First-principles data

MoPo2O7 [P21/c] by HSE06 → calculated bandgap energy 3.77 eV
Sr16Hf15TeO48 [P1] by r2SCAN0 → calculated bandgap energy 4.85 eV
Li2SrBr4 [#91] by HSEsol → calculated bandgap energy 5.75 eV
Mg38HgS39 [#75] by r2SCAN → calculated bandgap energy 2.27 eV